Computed values

Formula, Symmetry, System, Theory, Remark, Result
amorphous Ga-Zn-O with Ga:Zn = 2:1, -, "Zn atom (bonded to 4 O; 3.36 Å from the defect) at interstitial H (charge -1; as a hydroxyl; nearest metals Zn at 2.3 Å, Ga at 2.5 Å, Ga at 3.1 Å, Zn at 3.4 Å and Ga at 3.4 Å)", HSE06 on r²SCAN geometries, such values missed their lab check; a learned potential made the glass; metals trap two of the electrons, C_Q (e²qQ/h) of ⁶⁷Zn -24.8 MHz
H3PO4 attack on a SiF3-OSiH3 cluster representing SiO2 with Si–O bond rupture in aqueous medium, -, "+1 explicit H2O, [etchant] = 1 M, associative route", r²SCAN-D4/SMD//B3LYP-D4, this method missed its lab check, "ΔG_IM4 relative to the sum of the isolated reactants (adduct, T = 25 °C) 43.7 kJ mol⁻¹; G_rel of the 5th TS (Si-O bond scission, T = 25 °C, referenced to separated reactants) 55.6 kJ mol⁻¹; ΔG(separated reactants → product complex) at 25 °C 33.2 kJ mol⁻¹"
tetragonal HfSiO4 (hafnium orthosilicate), "I4_1/amd, #141", "titanium-hydrogen pair (Ti(Hf)–H(i)), charge 0, C1 symmetry, local vibrational mode: the highest of 3, mainly a stretch of O-H", RPBE at r²SCAN's lattice, -, harmonic vibrational wavenumber 3286 cm^-1
reaction Mo((CH3)3CN)2Cl2* → Mo(CH3C(CH2)(CH3)N)((CH3)3CN)Cl2* + H* on Mo(110) precovered with 3.4 C2H5 per nm², -, surface cell area 1.75 nm², rev-vdW-DF2, this method missed its lab check on clean surfaces' barriers; it may split as it lands, "intrinsic activation energy of the surface step, from the adsorbed reactant 0.69 eV"
zinc-blende gallium(III) arsenide, "F-43m, #216", "carbon-lithium pair (C(As)–Li(i)), charge-state-specific ground-state geometry", hybrid DFT (HSE06), -, "relaxation volume in charge state 0 -20.2 Å^3; dE_f/dε for biaxial strain in the (001) plane, tension positive, q = 0 104 meV/%; dE_f/dε for uniaxial stress ∥ [110] (ε > 0 in tension, q = 0, min. over orientations) 48 meV/%; strain derivative of the defect formation energy for uniaxial stress along [110] (tensile strain positive), charge state 0, maximum over defect orientations 54 meV/%"
a-In–Ga–Zn–O with cation ratio In:Ga:Zn = 1:3:6, -, "O atom (bonded to 3 In and 1 Zn; 2.60 Å from the defect) at interstitial H (charge +1; as a hydroxyl; nearest metals Ga at 2.5 Å, Zn at 2.6 Å, In at 3.0 Å, Zn at 3.0 Å and Zn at 3.1 Å)", HSE06 on r²SCAN geometries, such values missed their lab check; a learned potential made the glass, ¹⁷O quadrupole coupling constant (C_Q) 3.81 MHz
clean (0001) surface of cobalt, -, "Cl atom (bonded to Al, and to Co of the surface; one of 3 alike) of intact adsorbed AlCl3, θ = 1.19 nm⁻²", r²SCAN ΔSCF on r²SCAN+rVV10 geometries, "not checked against measurements; at best metastable, as a reacted form is lower", "ΔBE(Cl 2p3/2) vs. Cl bonded to Al in AlCl3(g) (adsorbate-free surface work function Φ added) -2.81 eV; Cl 2p3/2 BE shift, initial-state part (adsorbate-free surface WF added, reference: Cl bonded to Al in gas-phase AlCl3) 0.00 eV; electronic relaxation part of the work-function-corrected chlorine 2p3/2 XPS shift vs. Cl attached to Al in AlCl3 vapour (Φ of the adsorbate-free surface added) -2.81 eV"
a free-standing (0001) film of 10 cation layers cut from wurtzite (P63mc) ZnO, -, "2×2 cell, with 2 × (OH⁻ added on the positive face and H⁺ added on the negative face) per 36 Å² cell", r²SCAN+rVV10, not checked against measurements; sensitive to the arrangement of H, vacuum-level shift on going from the negatively to the positively polarised face -0.07 eV
additional F atom in a-Al60Ti40, -, "single supercell, lowest-energy position, d(Ti) = 2.00, 2.03, 2.06, 2.08 Å", DFT (r2SCAN), a learned potential made the glass, F net atomic charge (Bader partitioning) -0.87 e; approximate V̄_F per atom 7.9 Å^3; ΔM_cell on adding F 0.03 μ_B; maximum atomic displacement in the host (occurring for Ti) 0.53 angstrom
wz-Zn0.67Mg0.33O with a cation-site Ca concentration of 8.33%, -, "unstressed, one Zn28Mg16Ca4O48 SQS, uniform polarity inversion across the flat-layer hexagonal state", DFT-LDA, the same calculation in r2SCAN+rVV10 missed its lab check; real films switch at far lower fields, "ideal coercive field from the steepest point of the switching energy profile, forward 9.8 MV/cm; Ec (intrinsic, max. path slope, backward) 10.2 MV/cm"
"(Al, Nb) co-doped BaTiO3 perovskite (1 Al and 1 Nb on Ti sites per 8 f.u.)", -, "lowest-energy config. found, stress = 0, SG Cm, pseudocubic a ≤ b ≤ c", DFT-LDA, not checked against measurements, cell parameter a 3.942 angstrom; unit-cell edge length b 3.948 angstrom; unit-cell edge length c 3.948 angstrom; volume per f.u. 61.44 Å^3; average cation–anion–cation bond angle between linked octahedra 176.5 degrees
reaction SiH2Cl2* → SiH2Cl* + Cl* on Si-terminated NiSi2(111) precovered with 5.2 CH2CHCH2 per nm², -, surface cell area 1.15 nm², RPBE//rev-vdW-DF2, "the surface itself rearranges; the layer has a lower arrangement that the search missed; the layer rearranges into a higher form than its reference, and a lower one may exist; the search may have missed a lower arrangement of the layer; the barrier may be too low, as DFT didn't follow the whole path", reverse reaction barrier with respect to separately adsorbed products 1.38 eV
free-standing (101) slab of polar orthorhombic (Pca21) HfO2 with 8 cation layers, -, "P ∥ c, 1×2 cell, 1 O²⁻ moved (P− face → P+ face) per 73 Å²", one-shot HSE06 on r²SCAN+rVV10 orbitals and geometries, not checked against measurements; the bare film is only metastable, "energy change relative to the bare film per pair of surface charges added (negative = favorable) -1.592 eV; change in ionization potential relative to the bare film (from the bulk VBM, averaged over both surfaces) 0.09 eV"
α-TeO2, P41212, Er on Te's site, hybrid DFT (HSE06), not checked against measurements, lowest stable defect charge state -1 e
clean (111) surface of rhodium, -, "band of the umbrella of CH3 bonded to two Rh (one mode per cell) at the reacting site before the step Me* + H* → CH4 (earlier: CH4 dissociates at a bond to H), cell area 1.0 nm²", r²SCAN+rVV10, not checked against measurements, per-cell infrared absorption intensity for light polarized normal to the surface 3.2 km/mol
O vacancy with added 2 H near the interface of SiO2 on Si(001) (model 3), -, at a depth of 0.4 Å in amorphous SiO2 from interface 1, hybrid DFT (HSE06), one site in one model, "net spin moment, q = 0 0.00 μ_B"
monoclinic ZrO2, P21/c, "Hf on Zr's site next to Ti on Zr's site, charge -2, spin 1, about C1 symmetry, nucleus: Zr with 7 O at 1.98 to 2.32 Å, 3.93 Å from the atom with the most spin", r²SCAN on HSE06 geometries, not checked against measurements, quadrupolar coupling constant of ⁹¹Zr -32.9 MHz
GaAl3P4, P-43m, "As on Al's site, an ordered alloy", DD-RSH-CAM, -, "ZPL position for electron capture by a center of charge +2 1.33 eV; reorganisation energy λ for electron capture by a centre of charge +2 0.23 eV; ⟨ħω⟩ (e⁻ capture, initial q = +2) 42 meV; lower bound to the Huang-Rhys S factor for electron capture at a centre in charge state +2 5.4; classical barrier for electron capture by multiphonon emission at a center of charge +2 1.35 eV; peak emission energy Eem for electron capture at charge +2 (if radiative) 1.11 eV"
α-cristobalite SiO2(101) surface with 4.9 single silanol groups per nm², -, "band of the antisymmetric deformation of CH3 bonded to Si (6 modes per cell) at the reacting site before the step O-SiMe3* + ZrCp(NMe2)3 → O-Zr(C5H5)(NMe2)2* + SiMe3(NMe2) (earlier: SiMe3(NMe2) binds at O-H and loses NMe2 as HNMe2), cell area 1.6 nm²", DFT (PBEsol), such values missed their lab check in r2SCAN+rVV10, harmonic freq. (intensity-weighted avg.) 1388 cm^-1
bare TiN(100), -, "surface Ti atom (bonded to 5 N, and to C of the adsorbate; 0.1 Å below the adsorbate-free surface's top heavy atom) beside intact adsorbed CH2, coverage 0.86 per nm²", r²SCAN on r²SCAN+rVV10 geometries, -, "Ti Bader charge (ground state) 1.84 e; net Bader charge of the core-ionized titanium atom, core-hole charge included 1.47 e"
the gas-phase protolysis BI(CH3)2 + HI → BI2CH3 + CH4, -, -, ωB97M-V//ωB97X-D3(BJ), -, ratio of the Eckart tunneling-corrected to the uncorrected rate constant for the highest TS at 100 °C 1.7; ratio of the Eckart tunneling-corrected to the uncorrected rate constant for the highest TS at 200 °C 1.4; ratio of the Eckart tunneling-corrected to the uncorrected rate constant for the highest TS at 300 °C 1.3; ratio of the Eckart tunneling-corrected to the uncorrected rate constant for the highest TS at 400 °C 1.2
"AlN(10-10), with one NH2 on each top Al and one H on each top N", -, "Br atom (no bond to the surface; accepting 4 H bonds from N) of reacted HBr (split into Br (with no bond to the surface) and H (on N)), coverage 1.08 per nm²", HSE06 ΔSCF on r²SCAN+rVV10 geometries, not checked against measurements; other products may be lower, Br 3d5/2 binding energy minus that of Br bonded to H in gaseous HBr -5.69 eV
the reaction AlH3(N(CH3)3)* → AlH3* + N(CH3)3* on Al/Sc-terminated Al3Sc(111) precovered with 5.2 I per nm², -, 1.16 nm² cell, harmonic transition-state theory on RPBE//rev-vdW-DF2, "no saddle was found on the path; may be too fast, as any rise to the separated fragments isn't counted", "base-10 logarithm of the reaction probability per incident gas molecule at 300 °C, if not blocked by the layer -10.2"
amorphous In-Ga-O with In:Ga = 1:5, -, "O atom (bonded to 1 In and 2 Ga; 3.99 Å from the defect) (the higher in coupling of 2 such) at interstitial H (charge +1; as a hydroxyl; nearest metals Ga at 2.4 Å, Ga at 2.6 Å, Ga at 2.7 Å, In at 2.8 Å and In at 2.9 Å)", LAK on r²SCAN geometries, such values missed their lab check; a learned potential made the glass, ¹⁷O quadrupole coupling constant (C_Q) 5.15 MHz